Computed values

r²SCAN shifted to the HSE06 gap run on KSc(SO4)2 in P-3m1 finished: refractive index for 589 nm light polarised normal to the c axis = 1.59, index of refraction along c at a wavelength of 589 nm = 1.60; vs measured: KSc(SO4)2 (phase not stated): refractive index 1.528 (single crystal, at 589 nm, in the basal plane, crystals regarded as uniaxial positive)